Formula & Symmetry & Theory & Largest sphere-integrated Mn moment magnitude [μB] \\
\hline
RbMnO2 & P-1 & HSE06 & 3.24 \\